Computed values

## PdPtSi2 in Pmc21
r²SCAN results
computed band gap: 0.00 eV

## Cu3Ni in I4/mmm, +1% uniaxial strain along [100]
r²SCAN results
computed band gap: 0.00 eV
expt.: unstrained Cu0.75Ni0.25 (alloy, Fm-3m): band gap 0 eV (metallic, no gap)